Calculations on an O atom (bonded to 4 In; 3.16 Å from the defect) at interstitial H (charge -1; as H on metal; nearest metals In at 1.8 Å, In at 2.0 Å, Zn at 2.5 Å, Zn at 2.7 Å and In at 2.9 Å) in amorphous multicomponent oxide with In, Ga and Zn cations in a mole ratio of 5:1:3 with LAK on r2SCAN geometries (remark: such values missed their lab check; a learned potential made the glass; usually not the lowest form at this charge) yield a quadrupole coupling C_Q of ¹⁷O of -1.35 MHz. With HSE06 on r2SCAN geometries, we obtain for an O atom (bonded to 1 In, 1 Ga and 1 Zn; 3.18 Å from the defect) at interstitial H (charge -1; as H on metal; nearest metals Ga at 1.7 Å, Zn at 1.7 Å, Ga at 2.5 Å, In at 3.5 Å and In at 3.6 Å) in amorphous multicomponent oxide with In, Ga and Zn cations in a mole ratio of 2:3:1 (remark: such values missed their lab check; a learned potential made the glass; usually not the lowest form at this charge; includes a lasting rearrangement of the glass) a quadrupole coupling C_Q of ¹⁷O of 5.44 MHz. With LAK on r2SCAN geometries, we obtain for an O atom (bonded to 3 In at 2.04 to 2.16 Å) in non-crystalline In-Ga oxide of metal composition In:Ga = 1:2 (defect-free, quenched sample 4) (remark: such values missed their lab check; a learned potential made the glass) a quadrupole coupling C_Q of ¹⁷O of 4.57 MHz. Calculations on an O atom (bonded to 2 Ga and 1 Zn; 2.77 Å from the defect) at an O vacancy holding two H (charge +2; as one H on metal and a hydroxyl; the missing O was bonded to 2 Ga and 2 Zn; nearest metals Ga at 1.9 Å, Zn at 1.9 Å, Ga at 2.4 Å, Zn at 2.5 Å and Zn at 3.3 Å) in amorphous Ga-Zn oxide (Ga:Zn = 2:1) with HSE06 on r2SCAN geometries (remark: such values missed their lab check; a learned potential made the glass) yield a quadrupole coupling C_Q of ¹⁷O of 5.63 MHz. With HSE06 on r2SCAN geometries, we obtain for an O atom (bonded to 4 Zn; 2.86 Å from the defect) at interstitial H (charge -1; as H on metal; nearest metals Zn at 1.6 Å, In at 2.0 Å, Zn at 2.4 Å, Zn at 2.7 Å and Zn at 3.1 Å) in non-crystalline In-Zn oxide of metal composition In:Zn = 1:1 (remark: such values missed their lab check; a learned potential made the glass; usually not the lowest form at this charge; includes a lasting rearrangement of the glass) a quadrupole coupling C_Q of ¹⁷O of 2.36 MHz. Calculations on an O atom (bonded to 1 In and 2 Ga; 3.97 Å from the defect) at interstitial H (charge +1; as a hydroxyl; nearest metals Ga at 2.4 Å, Ga at 2.6 Å, Ga at 2.9 Å, Ga at 2.9 Å and In at 3.1 Å) in non-crystalline In-Ga oxide of metal composition In:Ga = 1:5 with HSE06 on r2SCAN geometries (remark: such values missed their lab check; a learned potential made the glass; includes a lasting rearrangement of the glass) yield a quadrupole coupling C_Q of ¹⁷O of 5.60 MHz. With HSE06 on r2SCAN geometries, we obtain for an O atom (bonded to 3 In and 1 Zn; 3.86 Å from the defect) at interstitial H (charge +1; as a hydroxyl; nearest metals Ga at 2.4 Å, Zn at 2.5 Å, In at 2.6 Å, In at 3.1 Å and Zn at 3.1 Å) in amorphous InGaZnO4 quenched at 3 K/ps (remark: such values missed their lab check; a learned potential made the glass) a quadrupole coupling C_Q of ¹⁷O of 1.81 MHz. Calculations on an O atom (bonded to 3 Ga at 1.85 to 1.91 Å) in amorphous Ga-Zn oxide (Ga:Zn = 1:1) (defect-free, quenched sample 7) with LAK on r2SCAN geometries (remark: such values missed their lab check; a learned potential made the glass) yield a quadrupole coupling C_Q of ¹⁷O of 5.20 MHz. Calculations on an O atom (bonded to 2 In and 2 Zn; 3.04 Å from the defect) at an O vacancy with one H 3.5 Å away (charge -1; as H on metal; the missing O was bonded to 1 In and 2 Ga; the metals nearest to the vacant site are In at 1.5 Å, Ga at 1.7 Å, In at 2.6 Å, Ga at 2.9 Å and Ga at 3.2 Å) in amorphous multicomponent oxide with In, Ga and Zn cations in a mole ratio of 1:2:1 with DFT-r2SCAN (remark: such values missed their lab check; a learned potential made the glass; metals trap two of the electrons, and in HSE06 such forms are almost never as stable as charge +1; the sign means little, as η is near 1) yield a quadrupole coupling C_Q of ¹⁷O of 1.74 MHz and a field-gradient asymmetry η of 0.98. With DFT-r2SCAN, we obtain for an O atom (bonded to 3 In and 1 Ga; 3.43 Å from the defect) at interstitial H (charge -1; as a hydroxyl; nearest metals In at 2.5 Å, In at 2.5 Å, In at 2.8 Å, In at 3.0 Å and In at 3.3 Å) in non-crystalline In-Ga oxide of metal composition In:Ga = 3:1 (remark: such values missed their lab check; a learned potential made the glass; it may ionize in a larger cell; metals trap two of the electrons, and in HSE06 such forms are almost never as stable as charge +1; includes a lasting rearrangement of the glass) a quadrupole coupling C_Q of ¹⁷O of -3.09 MHz and a field-gradient asymmetry η of 0.69. With r2SCAN with semicore states, we obtain for an O atom (bonded to 4 In at 2.10 to 2.18 Å) in non-crystalline In-Zn oxide of metal composition In:Zn = 5:1 (defect-free, quenched sample 5) (remark: such values missed their lab check; a learned potential made the glass) a quadrupole coupling C_Q of ¹⁷O of -2.18 MHz. With DFT-r2SCAN, we obtain for an O atom (bonded to 1 In, 1 Ga and 2 Zn; 2.44 Å from the defect) at interstitial H (charge -1; as H on metal; nearest metals Ga at 1.7 Å, Zn at 2.2 Å, In at 2.2 Å, Zn at 2.8 Å and In at 3.1 Å) in amorphous multicomponent oxide with In, Ga and Zn cations in a mole ratio of 1:1:2 (remark: such values missed their lab check; a learned potential made the glass; usually not the lowest form at this charge) a quadrupole coupling C_Q of ¹⁷O of -1.79 MHz and a field-gradient asymmetry η of 0.62. With LAK on r2SCAN geometries, we obtain for an O atom (bonded to 2 Ga and 2 Zn at 1.90 to 2.32 Å) in amorphous multicomponent oxide with In, Ga and Zn cations in a mole ratio of 1:3:6 (defect-free, quenched sample 8) (remark: such values missed their lab check; a learned potential made the glass) a quadrupole coupling C_Q of ¹⁷O of -3.77 MHz. Calculations on an O atom (bonded to 3 In; to 2 In and 1 Ga without the defect; 2.89 Å from the defect) at interstitial H (charge -1; as a hydroxyl; nearest metals In at 2.5 Å, In at 2.5 Å, Zn at 2.9 Å, In at 2.9 Å and Zn at 3.0 Å) in amorphous multicomponent oxide with In, Ga and Zn cations in a mole ratio of 2:1:3 with DFT-r2SCAN (remark: such values missed their lab check; a learned potential made the glass; metals trap two of the electrons, and in HSE06 such forms are almost never as stable as charge +1; includes a lasting rearrangement of the glass) yield a quadrupole coupling C_Q of ¹⁷O of 5.54 MHz and a field-gradient asymmetry η of 0.58. With DFT-r2SCAN, we obtain for an O atom (bonded to 1 In and 3 Ga; 2.92 Å from the defect) at an O vacancy holding two H (charge +2; as one H on metal and a hydroxyl; the missing O was bonded to 1 In, 1 Ga and 1 Zn; nearest metals Ga at 2.0 Å, In at 2.2 Å, Zn at 2.2 Å, Ga at 3.2 Å and Ga at 3.8 Å) in amorphous multicomponent oxide with In, Ga and Zn cations in a mole ratio of 1:4:1 (remark: such values missed their lab check; a learned potential made the glass) a quadrupole coupling C_Q of ¹⁷O of 2.33 MHz and a field-gradient asymmetry η of 0.28. With HSE06 on r2SCAN geometries, we obtain for an O atom (bonded to 4 In; 3.81 Å from the defect) at an O vacancy holding one H (charge -1; as H on metal; the missing O was bonded to 4 In; nearest metals In at 1.6 Å, In at 2.0 Å, In at 2.3 Å, In at 2.7 Å and In at 3.8 Å) in amorphous multicomponent oxide with In, Ga and Zn cations in a mole ratio of 4:1:1 (remark: such values missed their lab check; a learned potential made the glass; it may ionize in a larger cell; metals trap two of the electrons, and in HSE06 such forms are almost never as stable as charge +1) a quadrupole coupling C_Q of ¹⁷O of -1.74 MHz. With HSE06 on r2SCAN geometries, we obtain for an O atom (bonded to 3 In and 1 Ga; 2.90 Å from the defect) at an O vacancy holding one H (charge +1; as H on metal; the missing O was bonded to 2 In and 1 Ga; nearest metals Ga at 1.9 Å, In at 2.1 Å, In at 2.7 Å, In at 3.3 Å and In at 3.5 Å) in non-crystalline In-Ga oxide of metal composition In:Ga = 2:1 (remark: such values missed their lab check; a learned potential made the glass; the sign means little, as η is near 1) a quadrupole coupling C_Q of ¹⁷O of -1.38 MHz. Calculations on an O atom (bonded to 4 Zn; 3.72 Å from the defect) at an O vacancy with one H 2.2 Å away (charge -1; as H on metal; the missing O was bonded to 1 In and 3 Zn; the metals nearest to the vacant site are Zn at 1.6 Å, In at 1.9 Å, Zn at 2.1 Å, Zn at 2.2 Å and Zn at 3.2 Å) in amorphous In-Zn oxide (In:Zn = 1:3) with HSE06 on r2SCAN geometries (remark: such values missed their lab check; a learned potential made the glass; the structure isn't a minimum in HSE06; it may ionize in a larger cell; metals trap two of the electrons, and in HSE06 such forms are almost never as stable as charge +1) yield a quadrupole coupling C_Q of ¹⁷O of 1.38 MHz. Calculations on an O atom (bonded to 2 In and 1 Ga; to 1 In, 1 Ga and 1 Zn without the defect; 1.96 Å from the defect) at an O vacancy holding one H (charge +1; as H on metal; the missing O was bonded to 2 In and 1 Ga; nearest metals In at 2.0 Å, Ga at 2.0 Å, In at 2.1 Å, Ga at 3.2 Å and Zn at 3.6 Å) in amorphous multicomponent oxide with In, Ga and Zn cations in a mole ratio of 2:1:2 with DFT-r2SCAN (remark: such values missed their lab check; a learned potential made the glass; includes a lasting rearrangement of the glass) yield a quadrupole coupling C_Q of ¹⁷O of 4.79 MHz and a field-gradient asymmetry η of 0.65. With DFT-r2SCAN, we obtain for an O atom (bonded to 1 In, 1 Ga and 2 Zn; 2.90 Å from the defect) at an O vacancy holding one H (charge -1; as H on metal; the missing O was bonded to 3 In; nearest metals In at 1.9 Å, In at 2.2 Å, In at 2.2 Å, Zn at 3.5 Å and Zn at 3.5 Å) in amorphous In-Ga-Zn oxide (In:Ga:Zn = 3:1:2) (remark: such values missed their lab check; a learned potential made the glass; it may ionize in a larger cell; metals trap two of the electrons, and in HSE06 such forms are almost never as stable as charge +1; includes a lasting rearrangement of the glass; the sign means little, as η is near 1) a quadrupole coupling C_Q of ¹⁷O of -3.02 MHz and a field-gradient asymmetry η of 0.99. With LAK on r2SCAN geometries, we obtain for an O atom (bonded to 3 Ga; 2.80 Å from the defect) at interstitial H (charge -1; as H on metal; nearest metals Ga at 1.6 Å, Zn at 1.9 Å, Ga at 3.0 Å, Ga at 3.2 Å and Ga at 3.2 Å) in non-crystalline Ga-Zn oxide of metal composition Ga:Zn = 5:1 (remark: such values missed their lab check; a learned potential made the glass; usually not the lowest form at this charge) a quadrupole coupling C_Q of ¹⁷O of 5.09 MHz. With LAK on r2SCAN geometries, we obtain for an O atom (bonded to 4 In; 2.96 Å from the defect) at interstitial H (charge -1; as H on metal; nearest metals In at 1.9 Å, In at 2.0 Å, In at 2.8 Å, In at 3.0 Å and In at 3.3 Å) in amorphous In2O3 (remark: such values missed their lab check; a learned potential made the glass; usually not the lowest form at this charge) a quadrupole coupling C_Q of ¹⁷O of 2.66 MHz. With DFT-r2SCAN, we obtain for an O atom (bonded to 2 In and 1 Ga; 2.83 Å from the defect) at interstitial H (charge +1; as a hydroxyl; nearest metals In at 2.6 Å, In at 2.6 Å, In at 2.6 Å, Ga at 2.7 Å and In at 2.8 Å) in amorphous multicomponent oxide with In, Ga and Zn cations in a mole ratio of 3:1:1 (remark: such values missed their lab check; a learned potential made the glass; includes a lasting rearrangement of the glass) a quadrupole coupling C_Q of ¹⁷O of 5.90 MHz and a field-gradient asymmetry η of 0.26. Calculations on an O atom (bonded to 1 In and 2 Ga; to 3 In and 1 Ga without the defect; 2.78 Å from the defect) at an O vacancy with one H 2.8 Å away (charge -1; as H on metal; the missing O was bonded to 3 In; the metals nearest to the vacant site are In at 1.9 Å, In at 2.0 Å, In at 2.5 Å, In at 3.1 Å and In at 3.2 Å) in amorphous In-Ga-Zn oxide (In:Ga:Zn = 4:2:3) with HSE06 on r2SCAN geometries (remark: such values missed their lab check; a learned potential made the glass; metals trap two of the electrons, and in HSE06 such forms are almost never as stable as charge +1) yield a quadrupole coupling C_Q of ¹⁷O of 3.01 MHz.